First-principles data

Formula & System & Theory & Remark & Zero-point vibrational energy [eV] \\
\hline
gaseous PtMe2(cod)⁻ & doublet, anion of: (1,5-cyclooctadiene)dimethylplatinum & ωB97X-D3(BJ) & more diffuse functions might bind the anion more; the ion is at best metastable & 6.874 \\